Calculated properties

We ran DFT-r2SCAN on SrNiSi3 (space group I4mm) and found that its mean atomic volume is 17.0 Å³/atom.